With DFT-r2SCAN, we obtain for Ti$_3$Ir$_2$Si$_3$ (Cmcm) an iridium electric field gradient (V$_{zz}$) of -4.83 ×10²¹ V/m², an Ir-site field-gradient asymmetry parameter of 0.71, a magnitude of the Ir quadrupole coupling constant of 95.3 MHz and a highest pure quadrupole resonance frequency of iridium of 51.5 MHz.
Calculations on Y$_2$PdAu$_8$ (Immm) with DFT-r2SCAN yield a palladium electric field gradient (V$_{zz}$) of -2.35 ×10²¹ V/m².
Calculations on BaSrAu$_2$P$_2$ (P$\bar{3}$m1) with DFT-r2SCAN yield a gold electric field gradient (V$_{zz}$) of 55.1 ×10²¹ V/m², an Au-site field-gradient asymmetry parameter of 0.00, a magnitude of the Au quadrupole coupling constant of 728 MHz and a highest pure quadrupole resonance frequency of gold of 364 MHz.
Calculations on Ba$_2$LaIr (R3m) with DFT-r2SCAN yield an iridium electric field gradient (V$_{zz}$) of -8.51 ×10²¹ V/m² and an Ir-site field-gradient asymmetry parameter of 0.00.